DFT results

According to DFT-r2SCAN, the (211) surface of Ag3Sn2Ge3P6 (space group I-43m) (remark: may be polar) has a γ_surf of 0.81 J/m^2.